formula & symmetry & system & functional & result \\
\hline
C14 Laves phase Cr₂Ti & - & under an applied pressure of 9 GPa & HSE & DOS within ~0.4 eV of E_F 0.423 states/eV per atom \\
Pd2Au8InSn & P-1 & -1.5% biaxial strain in the (001) plane & r²SCAN & lattice parameter a 5.171 angstrom; b lattice parameter 6.218 angstrom; lattice constant c 7.188 angstrom; mass density 15.87 g/cm3; mean distance to the closest neighbouring atom 2.803 angstrom; shortest Sn–neighbor distance in the first coordination shell 2.790 angstrom \\
Mg₇SnS₆Se₂ & P3m1, #156 & - & HSE & formation energy -1.31 eV atom⁻¹ \\
Mg₆GeO₈ & Fm-3m, #225 & - & BLYP & relative permittivity ε_r (electronic contribution, averaged over directions) 3.009; mean long-wavelength refractive index 1.735; optical birefringence (extraordinary minus ordinary) 0.000 \\
Ru₂Ni₂Ti₂ZrHf & P-4m2, #115 & - & r²SCAN & formation energy -0.50 eV atom⁻¹ \\
Hg₄Sr₂Ba & Immm, #71 & - & PET-OMat-S (machine-learned potential) & cell volume per atom 34.6 Å^3/atom \\
Al₂ZnS₂TeSe & P1, #1 & - & HSE06+BSE & reflectivity at 589 nm 21.21 %; refractive index at 589 nm 2.708 \\
V2GaC & P63/mmc & - & TASK & DOS within ~0.2 eV of E_F 0.556 states/eV per atom \\
GdTlSe2 & R-3m & - & HSE & calculated band gap 1.66 eV \\
W₅Ti₄Al & P4/mmm, #123 & - & r²SCAN & formation energy 0.10 eV atom⁻¹ \\
MnPdSrGe₂ & I-4m2, #119 & - & MACE-MPA-0 (machine-learned potential) & B_0 70 GPa \\
W₄HfTa & C2/m, #12 & - & PET-MAD-S 1.6 (machine-learned potential) & lowest ω_opt(Γ) (< 0 if imaginary) 106.9 cm^-1 \\